Computed values

* A-lanthanum(III) oxide: r²SCAN average vibrational frequency of the lanthanum atoms 138 cm^-1, average vibrational frequency of the oxygen atoms 329 cm^-1
* SrTaAsO6 (space group P312): r²SCAN average vibrational frequency of the strontium atoms 126 cm^-1, average vibrational frequency of the tantalum atoms 170 cm^-1, average vibrational frequency of the arsenic atoms 302 cm^-1, average vibrational frequency of the oxygen atoms 472 cm^-1
* tetragonal CsAuBr3 perovskite: r²SCAN+rVV10 average vibrational frequency of the cesium atoms 44 cm^-1, average vibrational frequency of the gold atoms 96 cm^-1, average vibrational frequency of the bromine atoms 99 cm^-1
* Cs2Ag2TiS4 (space group P42/mcm): r²SCAN+rVV10 average vibrational frequency of the cesium atoms 60 cm^-1, average vibrational frequency of the silver atoms 81 cm^-1, average vibrational frequency of the titanium atoms 288 cm^-1, average vibrational frequency of the sulfur atoms 230 cm^-1
* BaTm2O4 (space group Pnma): r²SCAN average vibrational frequency of the barium atoms 118 cm^-1, average vibrational frequency of the thulium atoms 140 cm^-1, average vibrational frequency of the oxygen atoms 377 cm^-1
* MgO (magnesia) (space group P6_3/mmc): r²SCAN average vibrational frequency of the magnesium atoms 349 cm^-1, average vibrational frequency of the oxygen atoms 446 cm^-1
* Ba2Bi2Si4O13 (space group C2/c): r²SCAN average vibrational frequency of the barium atoms 97 cm^-1, average vibrational frequency of the bismuth atoms 107 cm^-1, average vibrational frequency of the silicon atoms 583 cm^-1, average vibrational frequency of the oxygen atoms 465 cm^-1
* AgCrTiS4 (space group I212121): r²SCAN ⟨ωph⟩ 217 cm^-1, Debye temperature from the first moment of the phonon density of states 416 K, width of the largest phonon bandgap 12 cm^-1, E_ZPE 40.3 meV/atom, isochoric specific heat capacity (298 K) 0.468 kJ/(kg K)
* W2C (space group Pbcn): r²SCAN average vibrational frequency of the tungsten atoms 145 cm^-1, average vibrational frequency of the carbon atoms 661 cm^-1
* MgZn2-type YbCd2: r²SCAN average vibrational frequency of the ytterbium atoms 68 cm^-1, average vibrational frequency of the cadmium atoms 91 cm^-1
* K2Zn3(SeO3)4 (space group C2/c): r²SCAN average vibrational frequency of the potassium atoms 122 cm^-1, average vibrational frequency of the zinc atoms 174 cm^-1, average vibrational frequency of the selenium atoms 254 cm^-1, average vibrational frequency of the oxygen atoms 421 cm^-1
* Ag2ZnSnS4 (space group I-4): r²SCAN average vibrational frequency of the silver atoms 67 cm^-1, average vibrational frequency of the zinc atoms 142 cm^-1, average vibrational frequency of the tin atoms 143 cm^-1, average vibrational frequency of the sulfur atoms 250 cm^-1
* YCrO4 (yttrium chromate(V)) (space group I4_122): r²SCAN+U average vibrational frequency of the yttrium atoms 178 cm^-1, average vibrational frequency of the chromium atoms 401 cm^-1, average vibrational frequency of the oxygen atoms 420 cm^-1
* MoO2Te (space group P-1): r²SCAN+U ⟨ωph⟩ 277 cm^-1, Debye temperature from the first moment of the phonon density of states 532 K, width of the largest phonon bandgap 0 cm^-1, E_ZPE 51.6 meV/atom, isochoric specific heat capacity (298 K) 0.327 kJ/(kg K)
* AlVAsO6 (space group P42nm): r²SCAN+U average vibrational frequency of the aluminum atoms 409 cm^-1, average vibrational frequency of the vanadium atoms 335 cm^-1, average vibrational frequency of the arsenic atoms 304 cm^-1, average vibrational frequency of the oxygen atoms 520 cm^-1
* Ga2AlTe3 (space group C2/m): r²SCAN+rVV10 average vibrational frequency of the gallium atoms 158 cm^-1, average vibrational frequency of the aluminum atoms 282 cm^-1, average vibrational frequency of the tellurium atoms 104 cm^-1